We ran HSE on Rb2Al2O(AsO4)2 [P-1] and found that its computed E_g is 5.81 eV.
When TbTmSi2O7 [C2] is calculated with HSE (remark: 4f levels left out), the computed E_g is 6.55 eV.
When KCuHgS2 [P2/c] is calculated with HSE, the computed E_g is 2.48 eV.
We ran r²SCAN on NaBaPdF6 [C2] and found that its computed E_g is 1.15 eV.